{"compound": "wurtzite CuI", "space_group": "P63mc", "system": "+2% uniaxial strain along [0001]", "method": "AM05", "remark": "doubtful", "uniaxial stress (tension positive) [GPa]": 1.383}
{"compound": "W5Mo2N7", "space_group": "P-6m2, no. 187", "system": "+2% uniaxial deformation along [0001]", "method": "r2SCAN", "cell parameter a [Å]": 2.845, "cell length c [Å]": 20.62, "theoretical density [g cm⁻³]": 13.89, "⟨dNN⟩ [Å]": 2.177, "minimum first-shell coordination distance d_min of N [Å]": 2.138, "maximum distance from N to its first-shell neighbors [Å]": 2.286}
{"compound": "ZrSn3S8", "space_group": "R-3m, no. 166", "method": "PBEsol", "formation enthalpy [eV per atom]": -0.67}
{"compound": "BaMg4La", "space_group": "F-43m, no. 216", "method": "PBEsol", "cell parameter a [Å]": 8.928, "theoretical density [g cm⁻³]": 3.486, "⟨dNN⟩ [Å]": 3.315}
{"compound": "SrPbHf2O6", "space_group": "P4/mmm, no. 123", "method": "TPSS", "remark": "doubtful", "effective mass of electrons [m₀]": 0.79}
{"compound": "WMoSe4", "space_group": "P-3m1, no. 164", "system": "at p = 6 GPa", "method": "LDA", "hole effective mass mh* harmonically averaged over directions [m₀]": 0.792}
{"compound": "Sr2ZrPbO6", "space_group": "P4/mmm", "method": "rSCAN", "remark": "doubtful", "hole effective mass mh* harmonically averaged over directions [m₀]": 1.276}
{"compound": "2H-Si", "system": "biaxial ε∥ = -0.5%, (10-10) plane", "method": "PBE", "effective mass of electrons [m₀]": 0.28, "measured": "unstrained Si (phase not stated): electron mass 0.19 m_e (smallest effective mass)"}
{"compound": "Al2NP", "space_group": "R3m, no. 160", "system": "biaxial ε∥ = +1.5%, (0001) plane", "method": "PBEsol0", "calculated lowest direct bandgap [eV]": 0.936}
{"compound": "Cd6ZnS7", "space_group": "I-4m2", "system": "-1% biaxial strain in the (110) plane", "method": "PBE", "calculated bandgap [eV]": 1.50}
{"compound": "CdZnTe2", "space_group": "P3m1, no. 156", "method": "PW91", "hole effective mass mh* harmonically averaged over directions [m₀]": 0.186}
{"compound": "D022 TaAl3", "space_group": "I4/mmm, no. 139", "system": "at p = 8 GPa", "method": "PBEsol", "DOS within ~0.2 eV of EF [states/eV per atom]": 0.142, "free-carrier plasma energy averaged over all directions [eV]": 2.031, "ħω_p,ab [eV]": 2.000, "c-axis unscreened plasma energy [eV]": 2.092, "(ρλ)_avg over directions [10⁻¹⁶ Ω m²]": 52.05, "ab-plane ρ × λ [10⁻¹⁶ Ω m²]": 58.35}